First-principles data

* low-density a-InGaZnO$_{4}$ model with ρ = 5.53 g·cm⁻³, O atom (bonded to 1 In, 1 Ga and 1 Zn; 3.26 Å from the defect) at an O vacancy (charge +2; the missing O was bonded to 1 In, 1 Ga and 1 Zn; nearest metals Zn at 2.4 Å, In at 2.5 Å, Ga at 2.7 Å, Zn at 3.0 Å and In at 3.2 Å): r²SCAN (remark: not checked against measurements; a learned potential made the glass; without the cell's charged background, about 0.2 eV higher per unit of positive charge; with the core hole its sign may differ) O 1s XPS binding energy shift (initial-state approximation) referenced to the mean of all O sites in the defect-free film -0.01 eV, initial-state contribution to the O 1s binding energy shift, referenced to the same atom with no defect present 0.07 eV